DFT results

scandium diffusion in the Rh lattice by RPBE (remark: the same calculation in r2SCAN missed its lab check) → energy of the substitutional Sc above the most stable state of Sc there 0.00 eV, energy of the pair of substitutional Sc and a vacancy on Rh sites above the most stable state of Sc there 1.59 eV
Sc transport along the coincidence interface of Ru(0001) with TiN(111), Ti-terminated, 16:13 coincidence cell, rotation angle 13.9°, TiN strained by 0.3% and 0.3% by r²SCAN (remark: this method missed its lab check; an idealized interface) → energy of the substitutional Sc above the most stable state of Sc there 0.00 eV, energy of the pair of substitutional Sc and a vacancy on Ru sites above the most stable state of Sc there 1.39 eV